Simulation summary

CCSD(T) with measured sublimation enthalpies gives the reaction Ir(CH2CHCH2)3(g) → Ir(s) + 3 CH2CCH2(g) + 3/2 H2(g) a reaction enthalpy at 298 K of 3.56 eV.